| Crystal | Space group | Theory | Result | experiment |
|---|---|---|---|---|
| Rb3NiO3 | Amm2 | r²SCAN | crystal density 4.14 g/cm³; energy relative to the most stable decomposition products 45 meV per atom; crystal binding energy relative to isolated atoms 3.45 eV per atom | - |
| tetragonal LaEuOF<sub>3</sub> | P4/nmm, No. 129 | r²SCAN | crystal density 6.21 g/cm³; energy relative to the most stable decomposition products -1 meV per atom; crystal binding energy relative to isolated atoms 6.06 eV per atom | - |
| triclinic Bi<sub>2</sub>Sb<sub>2</sub>TeS<sub>5</sub> | P-1, No. 2 | r²SCAN+D4 | crystal density 5.76 g/cm³ | - |
| Mg5Nb2Se4Cl8 | P-3m1 | r²SCAN+rVV10 | crystal density 3.72 g/cm³; energy relative to the most stable decomposition products 57 meV per atom; crystal binding energy relative to isolated atoms 4.09 eV per atom | - |
| 1T-zirconium disulfide | - | r²SCAN+D4 | crystal density 3.71 g/cm³; energy relative to the most stable decomposition products -57 meV per atom | density 3.82 g/cm³ (hexagonal, 298 K) |
| orthorhombic Ag<sub>2</sub>GeS<sub>3</sub> | Cmc2<sub>1</sub>, No. 36 | r²SCAN | crystal density 4.76 g/cm³; energy relative to the most stable decomposition products -4 meV per atom; crystal binding energy relative to isolated atoms 3.38 eV per atom | density 4.82 g/cm³ (orthorhombic, experimental) |
| monoclinic Mn<sub>4</sub>Co<sub>2</sub>ZnGa | C2, No. 5 | r²SCAN | crystal density 7.56 g/cm³; crystal binding energy relative to isolated atoms 3.44 eV per atom; density of states at the Fermi level 0.51 per eV per atom | - |
| Ba2EuTaO6 | I4/m, No. 87 | r²SCAN | crystal density 7.56 g/cm³; energy relative to the most stable decomposition products -57 meV per atom; crystal binding energy relative to isolated atoms 6.39 eV per atom | - |
| BaPdF4 | I4/mcm | r²SCAN | crystal density 5.11 g/cm³; energy relative to the most stable decomposition products -9 meV per atom; crystal binding energy relative to isolated atoms 4.43 eV per atom | density 5.16 g/cm³ (KBrF4 type, X-ray) |
| tetragonal Tl<sub>2</sub>AuGaSe<sub>4</sub> | I4/mcm, No. 140 | r²SCAN+rVV10 | crystal density 7.82 g/cm³; energy relative to the most stable decomposition products 0 meV per atom; crystal binding energy relative to isolated atoms 3.26 eV per atom | - |
| Fe6InGaSn2 | R3m | r²SCAN | crystal density 7.94 g/cm³; energy relative to the most stable decomposition products 96 meV per atom; crystal binding energy relative to isolated atoms 3.93 eV per atom; density of states at the Fermi level 0.45 per eV per atom | - |
| orthorhombic trititanium pentoxide | Cmc2<sub>1</sub>, No. 36 | r²SCAN+U | crystal density 3.92 g/cm³; energy relative to the most stable decomposition products -11 meV per atom | Ti3O5 (C2/m): density 4.21 g/cm³ (298 K) |
| KCrTe2 | R-3m | r²SCAN | crystal density 4.85 g/cm³; crystal binding energy relative to isolated atoms 3.03 eV per atom | - |
| CsMgFeTe3 | Cmcm | r²SCAN+rVV10 | crystal density 4.88 g/cm³; energy relative to the most stable decomposition products 65 meV per atom; crystal binding energy relative to isolated atoms 3.25 eV per atom | - |
| Cs2KSrF5 | I4mm | r²SCAN | crystal density 3.28 g/cm³; crystal binding energy relative to isolated atoms 4.15 eV per atom | - |
| orthorhombic NiMnSe<sub>2</sub> | Pmma, No. 51 | r²SCAN+rVV10 | crystal density 6.38 g/cm³; energy relative to the most stable decomposition products 33 meV per atom; crystal binding energy relative to isolated atoms 4.06 eV per atom | - |